DFT results

We ran r2SCAN on HSE06 geometries on Al on Si's site next to interstitial Cr in diamond cubic Si (Fd-3m) (charge 0, spin 5/2, about C3v symmetry, nucleus: Si with 4 Si at 2.35 to 2.36 Å, 4.56 Å from the atom with the most spin, mean of 3 alike) and found that its net spin on the atom (in its Voronoi cell) is 0.009 electrons.
When a cobalt interstitial in α-GaN (charge +1, spin 1, about C3v symmetry, nucleus: Co with 6 N at 2.13 to 2.41 Å and 6 Ga at 2.26 to 2.56 Å, part of the defect and with the most spin) is calculated with DFT-HSE06, the net spin on the atom (in its Voronoi cell) is 1.826 electrons, the net s spin on the atom (in its PAW sphere) is 0.005 electrons, the net p spin on the atom (in its PAW sphere) is 0.015 electrons and the net d spin on the atom (in its PAW sphere) is 1.804 electrons.
When a complex of a silicon monovacancy and arsenic incorporated on the silicon sublattice in 4H-SiC (P63mc, No. 186) (4H polytype, charge -2, spin 1/2, on the quasi-cubic site of Si and the quasi-cubic site of Si, about C1 symmetry, nucleus: C with 3 Si at 1.78 Å, 3.38 Å from the atom with the most spin) is calculated with r2SCAN on HSE06 geometries, the net spin on the atom (in its Voronoi cell) is 0.120 electrons.
We ran r2SCAN on HSE06 geometries on boron incorporated on the hafnium sublattice in baddeleyite-type HfO2 (charge 0, spin 1/2, about C1 symmetry, nucleus: Hf with 7 O at 2.03 to 2.20 Å, 2.18 Å from the atom with the most spin) and found that its net spin on the atom (in its Voronoi cell) is -0.013 electrons.
When a complex of an oxygen monovacancy and an indium monovacancy in bixbyite In2O3 (Ia-3, No. 206) (charge 0, spin 1/2, on the In site with 6 O at a mean 2.19 Å, about C1 symmetry, nucleus: In with 6 O at 2.05 to 2.28 Å, 2.28 Å from the atom with the most spin) is calculated with PBEsol on HSE06 geometries (remark: this charge is never the stable one), the net spin on the atom (in its Voronoi cell) is -0.005 electrons.
We ran PBEsol on HSE06 geometries on a complex of phosphorus incorporated on the silicon sublattice and fluorine incorporated on the oxygen sublattice in alpha-quartz SiO2 (P3221, No. 154) (charge +1, spin 1/2, about C1 symmetry, nucleus: F with 1 Si at 1.59 Å, part of the defect, 2.87 Å from the atom with the most spin) (remark: this charge is never the stable one) and found that its net spin on the atom (in its Voronoi cell) is 0.002 electrons.
We ran DFT-HSE06 on copper incorporated on the titanium sublattice in anatase TiO2 (charge 0, spin 3/2, about C2v symmetry, nucleus: Cu with 6 O at 1.96 to 2.02 Å, part of the defect and with the most spin) (remark: a lower, rearranged state exists) and found that its net spin on the atom (in its Voronoi cell) is 1.093 electrons, its net s spin on the atom (in its PAW sphere) is -0.008 electrons, its net p spin on the atom (in its PAW sphere) is -0.013 electrons and its net d spin on the atom (in its PAW sphere) is 1.118 electrons.
When osmium incorporated on the gallium sublattice in InGaZnO4 (P2/m, No. 10) (Ga and Zn ordered in rows, charge +2, spin 1/2, about Cs symmetry, nucleus: In with 6 O at 2.13 to 2.26 Å, 3.68 Å from the atom with the most spin, mean of 2 alike) is calculated with r2SCAN on HSE06 geometries, the net spin on the atom (in its Voronoi cell) is 0.003 electrons.
When interstitial C in β-Si3N4 (P63/m) (charge +3, spin 1/2, about Cs symmetry, nucleus: Si with 4 N at 1.72 to 1.75 Å, 4.32 Å from the atom with the most spin) is calculated with DFT-HSE06, the net spin on the atom (in its Voronoi cell) is 0.006 electrons, the net s spin on the atom (in its PAW sphere) is 0.002 electrons, the net p spin on the atom (in its PAW sphere) is 0.004 electrons and the net d spin on the atom (in its PAW sphere) is 0.001 electrons.
When C on Si's site next to interstitial H in zinc-blende SiGe (F-43m) (an ordered alloy, charge 0, spin 1/2, about C3v symmetry, nucleus: Ge with 4 Si at 2.39 to 2.40 Å, 7.54 Å from the atom with the most spin, mean of 3 alike) is calculated with r2SCAN on HSE06 geometries, the net spin on the atom (in its Voronoi cell) is 0.007 electrons.
When a complex of an oxygen monovacancy and carbon incorporated on the oxygen sublattice in HfZrO4 (Pc, No. 7) (polar orthorhombic phase, Hf and Zr in alternate (001) planes, charge +1, spin 1/2, on the O site with 2 Hf and 2 Zr at a mean 2.19 Å and the O site with 2 Hf and 2 Zr at a mean 2.19 Å, about C1 symmetry, nucleus: Hf with 7 O at 2.03 to 2.26 Å, 4.45 Å from the atom with the most spin) is calculated with DFT-HSE06 (remark: this charge is never the stable one), the net spin on the atom (in its Voronoi cell) is 0.006 electrons, the net p spin on the atom (in its PAW sphere) is 0.001 electrons and the net d spin on the atom (in its PAW sphere) is 0.006 electrons.
We ran DD-PBE0 on HSE06 geometries on nitrogen incorporated on the oxygen sublattice in rutile SnO2 (P42/mnm, No. 136) (charge +2, spin 1/2, about C1 symmetry, nucleus: Sn with 5 O at 2.02 to 2.06 Å and 1 N at 2.25 Å, 2.25 Å from the atom with the most spin) (remark: this charge is never the stable one) and found that its net spin on the atom (in its Voronoi cell) is -0.004 electrons.